DFT results

Formula, Case, Method, Minimum Rh(ads)-Rh(surf) bond distance [Å], "Shortest interfacial C–Rh bond, adsorbate C to surface Rh [Å]", Largest C-C bond length inside the adsorbate [Å], Maximum Rh-O bond length within the adsorbate [Å], Maximum C-O bond length within the adsorbate [Å], Maximum Rh-C bond length within the adsorbate [Å]
Rh(acac)(CO)2 adsorbed on Rh(111) precovered with 7.6 CO per nm², "1.57 nm² cell, acac: acetylacetonate", rev-vdW-DF2, 2.60, 1.94, 1.50, 2.02, 1.29, 2.08